Calculated properties

Calculations on an atomically thin sheet of trigonal CoI2 (P-3m1) (4-layer slab) with LDA yield a work function of 4.76 eV.
With GGA-PBE, we obtain for Zn(In) in rhombohedral GaInPSb (R3m) (1 in every 7 substituted) a substitution energy of -0.32 eV.